Computed values

1. As4S4TeSe in Imm2: HSE06@PBE calculated band gap 2.14 eV
2. La2ScTiO6 in P4/mmm: PBE (remark: doubtful) magnetic moment per atom 0.05 μB per atom